DFT results

Task: estimate the HSE06 result for a neutral O vacancy (next to 4 Cr) in MgCr2O4 (Cmcm) (42-atom cell) (remark: not the ground state).
Answer: mean outward NN displacement Δr around the defect -0.012 Å and maximum host-atom displacement 0.045 Å

Q: What does r2SCAN give for neutral antisite Bi on the Pt sublattice ($\mathrm{Bi_{Pt}}$) in Hf$_{2}$Pt$_{2}$InBi (I$\bar{4}$2d) (24-atom supercell)?
A: The mean outward NN displacement Δr around the defect is 0.175 Å and the maximum host-atom displacement is 0.383 Å.

Q: What does r2SCAN give for a neutral Ge-site vacancy ($\mathrm{V_{Ge}}$) (site 1 of 3) in La$_{2}$Ir$_{3}$RhGe$_{4}$ (P$\bar{4}$m2) (30-atom supercell)?
A: The mean outward NN displacement Δr around the defect is -0.025 Å and the maximum host-atom displacement is 0.110 Å.

Q: What does r2SCAN give for a neutral Se vacancy (next to 3 Ag, 2 As and 1 Sn) in Ag2SnAsSe4 (P1) (32-atom cell)?
A: The mean outward NN displacement Δr around the defect is -0.018 Å and the maximum host-atom displacement is 0.646 Å.

Q: What does r2SCAN give for neutral antisite Sc on the Cu sublattice ($\mathrm{Sc_{Cu}}$) in Sc$_{4}$Pd$_{2}$CuIn (R$\bar{3}$m) (32-atom supercell)?
A: The mean outward NN displacement Δr around the defect is 0.161 Å and the maximum host-atom displacement is 0.202 Å.

Task: estimate the r2SCAN result for a neutral Pd-site vacancy ($\mathrm{V_{Pd}}$) (13-fold site) in MgPd$_{5}$Zn$_{2}$ (I4/mmm) (32-atom supercell).
Answer: mean outward NN displacement Δr around the defect -0.038 Å and maximum host-atom displacement 0.097 Å

Q: What does r2SCAN+rVV10 give for a neutral Ge-site vacancy ($\mathrm{V_{Ge}}$) in SnGeSe$_{3}$ (P2$_{1}$/c) (40-atom supercell)?
A: The mean outward NN displacement Δr around the defect is 0.068 Å and the maximum host-atom displacement is 1.289 Å.

Q: What does HSE06 give for a neutral Cl-site vacancy ($\mathrm{V_{Cl}}$) in CsScCdCl$_{6}$ (P312) (27-atom supercell) (remark: doubtful: the cell's symmetry or starting geometry may have kept it from a lower structure)?
A: The mean outward NN displacement Δr around the defect is 0.356 Å and the maximum host-atom displacement is 0.449 Å.

Task: estimate the PBEsol result for neutral antisite Zr on the Zn sublattice ($\mathrm{Zr_{Zn}}$) in Zr$_{5}$Zn$_{2}$Sn (Fmmm) (32-atom supercell).
Answer: mean outward NN displacement Δr around the defect 0.077 Å and maximum host-atom displacement 0.255 Å

Q: What does rVV10 give for a neutral S vacancy (next to 3 Zr) in Zr3NbS8 (R-3m) (24-atom cell)?
A: The mean outward NN displacement Δr around the defect is 0.032 Å and the maximum host-atom displacement is 0.052 Å.

Task: estimate the HSE06 result for a neutral Se-site vacancy ($\mathrm{V_{Se}}$) (site 2 of 5) in Pb$_{5}$SnSSe$_{5}$ (P1) (36-atom supercell).
Answer: mean outward NN displacement Δr around the defect -0.103 Å and maximum host-atom displacement 0.362 Å

Task: estimate the r2SCAN result for a neutral Zn vacancy in AgCu3Zn4 (P4/mmm) (32-atom cell).
Answer: mean outward NN displacement Δr around the defect -0.032 Å and maximum host-atom displacement 0.123 Å

Task: estimate the r2SCAN result for a neutral Zr-site vacancy ($\mathrm{V_{Zr}}$) in Zr$_{2}$Ge$_{3}$SiN$_{8}$ (Imm2) (28-atom supercell).
Answer: mean outward NN displacement Δr around the defect 0.010 Å and maximum host-atom displacement 0.347 Å

Q: What does r2SCAN give for a neutral Rh-site vacancy ($\mathrm{V_{Rh}}$) in Ca$_{2}$RhAgN (P4/mmm) (30-atom supercell)?
A: The mean outward NN displacement Δr around the defect is 0.065 Å and the maximum host-atom displacement is 0.069 Å.

Q: What does r2SCAN give for a neutral Mg-site vacancy ($\mathrm{V_{Mg}}$) (site 1 of 3) in CsMg$_{3}$CdAs$_{3}$ (Pmm2) (32-atom supercell)?
A: The mean outward NN displacement Δr around the defect is 0.093 Å and the maximum host-atom displacement is 0.149 Å.

Q: What does r2SCAN give for a neutral Ba-site vacancy ($\mathrm{V_{Ba}}$) (next to 3 Ag and 4 Ga) in Ba$_{4}$Ag$_{3}$Ga (Pmm2) (32-atom supercell)?
A: The mean outward NN displacement Δr around the defect is 0.035 Å and the maximum host-atom displacement is 0.223 Å.

Task: estimate the r2SCAN result for a neutral Ag-site vacancy ($\mathrm{V_{Ag}}$) in YAg$_{4}$Al$_{8}$ (C2/m) (26-atom supercell) (remark: doubtful: the result may have an error that comes from the set-up or the analysis).
Answer: mean outward NN displacement Δr around the defect -0.101 Å

Task: estimate the r2SCAN result for neutral antisite Ti on the In sublattice ($\mathrm{Ti_{In}}$) in Ti$_{4}$InSnC$_{2}$ (P$\bar{6}$m2) (32-atom supercell).
Answer: mean outward NN displacement Δr around the defect -0.007 Å and maximum host-atom displacement 0.029 Å

Task: estimate the r2SCAN result for a neutral Hf-site vacancy ($\mathrm{V_{Hf}}$) (site 4 of 6) in Hf$_{6}$NbC$_{4}$N$_{3}$ (Cm) (42-atom supercell).
Answer: mean outward NN displacement Δr around the defect 0.119 Å and maximum host-atom displacement 0.121 Å

Q: What does r2SCAN give for neutral antisite Si on the Cu sublattice ($\mathrm{Si_{Cu}}$) (12-fold site) in ScCu$_{6}$Si$_{2}$ (P4/mmm) (36-atom supercell)?
A: The mean outward NN displacement Δr around the defect is -0.015 Å and the maximum host-atom displacement is 0.035 Å.

Q: What does r2SCAN give for neutral antisite Ir on the Ta sublattice ($\mathrm{Ir_{Ta}}$) in TaIrO$_{4}$ (C2/m) (48-atom supercell)?
A: The mean outward NN displacement Δr around the defect is 0.009 Å and the maximum host-atom displacement is 0.387 Å.

Q: What does r2SCAN give for a neutral Sn vacancy in SnZnGe2O6 (R3) (40-atom cell)?
A: The mean outward NN displacement Δr around the defect is -0.212 Å and the maximum host-atom displacement is 0.990 Å.

Task: estimate the r2SCAN result for a neutral In-site vacancy ($\mathrm{V_{In}}$) (site 2 of 2) in Au$_{12}$CuIn$_{3}$ (P4/mmm) (32-atom supercell).
Answer: mean outward NN displacement Δr around the defect -0.065 Å and maximum host-atom displacement 0.115 Å

Q: What does r2SCAN give for a neutral In-site vacancy ($\mathrm{V_{In}}$) in InGa$_{3}$AlP$_{5}$ (P1) (40-atom supercell)?
A: The mean outward NN displacement Δr around the defect is -0.358 Å and the maximum host-atom displacement is 0.677 Å.

Q: What does r2SCAN give for neutral antisite Hf on the Pt sublattice ($\mathrm{Hf_{Pt}}$) in Hf$_{6}$PtSn (Pm$\bar{3}$) (32-atom supercell)?
A: The mean outward NN displacement Δr around the defect is 0.041 Å and the maximum host-atom displacement is 0.048 Å.

Q: What does r2SCAN give for neutral antisite Cr on the Co sublattice ($\mathrm{Cr_{Co}}$) (next to 10 Co and 2 Cr) in CrCo$_{7}$ (Fm$\bar{3}$m) (32-atom supercell) (remark: doubtful)?
A: The mean outward NN displacement Δr around the defect is 0.008 Å and the maximum host-atom displacement is 0.044 Å.

Task: estimate the r2SCAN result for a neutral Cu-site vacancy ($\mathrm{V_{Cu}}$) in CaCuPtO$_{4}$ (Imma) (28-atom supercell).
Answer: mean outward NN displacement Δr around the defect 0.313 Å and maximum host-atom displacement 0.363 Å

Task: estimate the r2SCAN result for a neutral Ba vacancy (site 1 of 2) in Ba3Hf2ZrO9 (P-3m1) (45-atom cell).
Answer: mean outward NN displacement Δr around the defect 0.114 Å and maximum host-atom displacement 0.126 Å

Task: estimate the r2SCAN result for a neutral Sn vacancy (site 2 of 3) in Sn3Ge7Si2 (Cm) (36-atom cell).
Answer: mean outward NN displacement Δr around the defect -0.350 Å and maximum host-atom displacement 0.514 Å

Q: What does r2SCAN give for a neutral Ti vacancy in ZrTi2AgN (P4/mmm) (30-atom cell)?
A: The mean outward NN displacement Δr around the defect is -0.002 Å and the maximum host-atom displacement is 0.234 Å.

Q: What does r2SCAN give for a neutral Nb-site vacancy ($\mathrm{V_{Nb}}$) in Nb$_{2}$CrIr$_{9}$ (P4/mmm) (48-atom supercell)?
A: The mean outward NN displacement Δr around the defect is -0.019 Å and the maximum host-atom displacement is 0.084 Å.

Task: estimate the r2SCAN+D3(BJ) result for a neutral O-site vacancy ($\mathrm{V_{O}}$) (site 1 of 9) in MgC$_{5}$P$_{2}$H$_{16}$O$_{9}$Cl$_{2}$ (P$\bar{1}$) (70-atom supercell).
Answer: mean outward NN displacement Δr around the defect -0.671 Å and maximum host-atom displacement 0.807 Å